First-principles data

Within HSE06+rVV10 on r²SCAN+rVV10 geometries, an Ru adatom on a free-standing 1H-MoS2 monolayer with a single top-side S vacancy, biaxially stretched by 2% (remark: not checked against measurements; from below, a trap on the path costs more to leave; assumes that the spin changes freely) is found to have an out-of-plane diffusion barrier across the sheet from the top side, from the landing site of 3.20 eV and an energy barrier for penetration through the sheet from below, measured from the landing site of 1.13 eV.
Within r²SCAN+rVV10, single Pt atom on freestanding 1T-ZrS2 monolayer with two S vacancies at nearest sites on opposite faces (remark: not checked against measurements; the empty opening is metastable; assumes that the spin changes freely; leaving the opening costs more) is found to have a cross-layer diffusion barrier starting at the landing site of 1.17 eV.
one Na atom on a free-standing trigonal-prismatic (1H) MoS2 monolayer missing two adjacent S atoms from its upper face was studied in rev-vdW-DF2 on r²SCAN+rVV10 geometries (remark: not checked against measurements), where its out-of-plane diffusion barrier across the sheet from the top side, from the landing site equals 6.56 eV and its energy barrier for penetration through the sheet from below, measured from the landing site equals 6.36 eV.
single Hf atom on freestanding 1T-PtSe2 monolayer with two Se vacancies at nearest sites on opposite faces was studied in r²SCAN+rVV10 (remark: not checked against measurements; a trap on the path costs more to leave), where its cross-layer diffusion barrier starting at the landing site equals 1.06 eV.
Within RPBE on r²SCAN+rVV10 geometries, single Au atom on freestanding 1T-TiS2 monolayer with one S vacancy in the top S layer (remark: not checked against measurements) is found to have an out-of-plane diffusion barrier across the sheet from the top side, from the landing site of 2.74 eV and an energy barrier for penetration through the sheet from below, measured from the landing site of 1.32 eV.
Pb on free-standing 1L h-BN with a V_B whose 3 under-coordinated rim atoms are replaced by O was studied in HSE06+rVV10 on r²SCAN+rVV10 geometries (remark: not checked against measurements; assumes that the spin changes freely), where its cross-layer diffusion barrier starting at the landing site equals 6.17 eV.
Within HSE06+rVV10 on r²SCAN+rVV10 geometries, one Hf atom on free-standing pristine graphene (remark: not checked against measurements) is found to have a cross-layer diffusion barrier starting at the landing site of 6.84 eV.
one tin atom on a free-standing graphene sheet with a single carbon vacancy was studied in RPBE on r²SCAN+rVV10 geometries (remark: not checked against measurements), where its cross-layer diffusion barrier starting at the landing site equals 4.80 eV.
Within rev-vdW-DF2 on r²SCAN+rVV10 geometries, one Fe atom on free-standing graphene with a Stone-Wales defect (remark: not checked against measurements; assumes that the spin changes freely) is found to have a cross-layer diffusion barrier starting at the landing site of 2.22 eV.
Within RPBE on r²SCAN+rVV10 geometries, one Ti atom on free-standing monolayer 1H-WS2 with two neighbouring S vacancies in the upper face (remark: not checked against measurements) is found to have an out-of-plane diffusion barrier across the sheet from the top side, from the landing site of 4.19 eV and an energy barrier for penetration through the sheet from below, measured from the landing site of 1.85 eV.
Within RPBE on r²SCAN+rVV10 geometries, one In atom on free-standing monolayer 1H-WSe2 with two neighbouring Se vacancies in the upper face (remark: not checked against measurements) is found to have an out-of-plane diffusion barrier across the sheet from the top side, from the landing site of 4.71 eV and an energy barrier for penetration through the sheet from below, measured from the landing site of 4.10 eV.
Within HSE06+rVV10 on r²SCAN+rVV10 geometries, one Li atom on free-standing monolayer 1T-PtS2 with two S vacancies, one in each face and as close as they can be (remark: not checked against measurements; the empty opening is metastable) is found to have a cross-layer diffusion barrier starting at the landing site of 1.60 eV.
single Sr atom on freestanding monolayer 1H-MoS2 with a V_Mo defect was studied in r²SCAN+rVV10 (remark: not checked against measurements; leaving the opening costs more), where its cross-layer diffusion barrier starting at the landing site equals 1.13 eV.
one Zr atom on free-standing pristine graphene was studied in r²SCAN+rVV10 (remark: not checked against measurements; assumes that the spin changes freely), where its cross-layer diffusion barrier starting at the landing site equals 7.20 eV.
Within RPBE on r²SCAN+rVV10 geometries, lone chromium adatom on suspended monolayer 1H-WS2 with one W and three of its coordinating S atoms missing, cut from the upper surface (remark: not checked against measurements; leaving the opening costs more) is found to have an out-of-plane diffusion barrier across the sheet from the top side, from the landing site of 0.23 eV and an energy barrier for penetration through the sheet from below, measured from the landing site of 0.04 eV.
Within rev-vdW-DF2 on r²SCAN+rVV10 geometries, a single Cd atom on free-standing graphene with a four-atom hole made by removing one C and the three atoms bonded to it, whose 6 rim atoms each carry one H (remark: not checked against measurements; assumes that the spin changes freely) is found to have a cross-layer diffusion barrier starting at the landing site of 2.52 eV.
Within HSE06+rVV10 on r²SCAN+rVV10 geometries, one Y atom on free-standing graphene with a divacancy whose 4 rim atoms are replaced by N (remark: not checked against measurements; leaving the opening costs more) is found to have a cross-layer diffusion barrier starting at the landing site of 2.41 eV.
Within rev-vdW-DF2 on r²SCAN+rVV10 geometries, Y/GaS monolayer with one upper-face S monovacancy (one Y atom, no substrate) (remark: not checked against measurements; a trap on the path costs more to leave; from below, a trap on the path costs more to leave; the highest hop lies on one face, not in the crossing; leaving the opening costs more) is found to have an out-of-plane diffusion barrier across the sheet from the top side, from the landing site of 1.13 eV and an energy barrier for penetration through the sheet from below, measured from the landing site of 0.50 eV.
one Pd atom on free-standing graphene with a divacancy rebuilt as three pentagons and three heptagons was studied in rev-vdW-DF2 on r²SCAN+rVV10 geometries (remark: not checked against measurements), where its cross-layer diffusion barrier starting at the landing site equals 4.77 eV.
a single W adatom on suspended graphene with one C vacancy, biaxially stretched by 6% was studied in HSE06+rVV10 on r²SCAN+rVV10 geometries (remark: not checked against measurements; leaving the opening costs more), where its cross-layer diffusion barrier starting at the landing site equals 1.44 eV.
single Re atom on suspended single-layer 1H-MoS2 with one V_S in the top face was studied in RPBE on r²SCAN+rVV10 geometries (remark: not checked against measurements; from below, a trap on the path costs more to leave; assumes that the spin changes freely), where its out-of-plane diffusion barrier across the sheet from the top side, from the landing site equals 3.30 eV and its energy barrier for penetration through the sheet from below, measured from the landing site equals 0.98 eV.
single Mo atom on freestanding 1T-PtSe2 monolayer with two Se vacancies at nearest sites on opposite faces was studied in r²SCAN+rVV10 (remark: not checked against measurements; may not be converged; a trap on the path costs more to leave; leaving the opening costs more), where its cross-layer diffusion barrier starting at the landing site equals 0.73 eV.
Within RPBE on r²SCAN+rVV10 geometries, isolated Ti atom on a suspended pristine 1H-WSe2 monolayer (remark: not checked against measurements; a trap on the path costs more to leave; the highest hop lies on one face, not in the crossing; assumes that the spin changes freely) is found to have a cross-layer diffusion barrier starting at the landing site of 0.43 eV.
Within rev-vdW-DF2 on r²SCAN+rVV10 geometries, one Au atom on free-standing graphene with a four-atom hole (one C and its three neighbours) whose 6 rim atoms each carry one H (remark: not checked against measurements; the highest hop lies on one face, not in the crossing) is found to have a cross-layer diffusion barrier starting at the landing site of 1.28 eV.